First-principles data

Calculations on the C–Ti complex (C_O–Ti_In) in bixbyite indium oxide in Ia-3, #206 (charge +2, spin 1/2, on the In site with 6 O at a mean 2.19 Å, about C1 symmetry, nucleus: In with 5 O at 2.13 to 2.22 Å and 1 C at 2.46 Å, 2.46 Å from the atom with the most spin) with DFT-HSE06 (remark: the isotropic part lacks core polarization) yield a smallest-magnitude principal value of the ¹¹⁵In hyperfine tensor of 289 MHz, an indium-115 hyperfine tensor eigenvalue with the second-largest absolute value of 291 MHz and a principal ¹¹⁵In hyperfine coupling constant of largest magnitude of 374 MHz.

With DFT-HSE06, we obtain for Cu on Zn's site next to In on Zn's site in wurtzite ZnO in P63mc (charge +1, spin 1/2, about C1 symmetry, nucleus: In with 4 O at 2.03 to 2.06 Å, part of the defect, 3.39 Å from the atom with the most spin) (remark: rough, as it's sensitive to the k-mesh; the isotropic part lacks core polarization) a smallest-magnitude principal value of the ¹¹⁵In hyperfine tensor of -0.76 MHz, an indium-115 hyperfine tensor eigenvalue with the second-largest absolute value of -1.77 MHz and a principal ¹¹⁵In hyperfine coupling constant of largest magnitude of -2.15 MHz.